First-principles data

Pa3Sb4 [I-43d]
functional: DFT (PBE)
volumetric mass density: 10.18 g/cc
energy above the lowest-energy combination of other phases: -14 meV/atom
cohesive energy per atom: 5.05 eV atom⁻¹
electronic density of states at the Fermi level N(E_F): 2.17 per eV per atom

NiThSi [I41md]
functional: r2SCAN+rVV10
volume: 19 Å3/atom

LaNaSiSe4 [P212121]
functional: r2SCAN+rVV10
volume: 28 Å3/atom

Na3Si5B3O16 [P63]
functional: DFT (PBEsol)
net spin moment: 0.0 μB/atom

CuTl2PS4 [C222]
functional: rev-vdW-DF2
net spin moment: 0.0 μB/atom

BiTlCl6(021) slab [C2]
functional: vdW-DF3-opt2
surface formation energy: 0.2 J m-2

In2O2(CO3) [Cm]
functional: QSGW
smallest direct gap from quasiparticle self-consistent GW: 5.36 eV

F–Si(O)–Si–H dimer at a strain of −1%
functional: DFT (PBE)
destabilisation due to strain and steric congestion: 0.96 eV per dimer
IE: 5.68 eV

CdInBr3 [Pnma]
functional: r2SCAN+rVV10
net spin moment: 0.0 μB/atom

CN|Ge3|CN at +1% strain with 20×10¹² electrons per cm²
functional: VASP (PBE, rigid bands)
Stark shift of the band gap: -17 meV

hole carrier in the corundum phase of Al2O3 with applied lattice strains of −1% and −2%
functional: VASP (tuned hybrid, single points)
polaron stabilization energy: 0.648 eV
hopping barrier: 0.268 eV
optical ionisation energy: 2.60 eV

ε-Ni3N(11-21) slab
functional: RPBE
C adsorption energy (RPBE): 1.52 eV
adsorption energy of CH3 calculated with the RPBE functional: 0.36 eV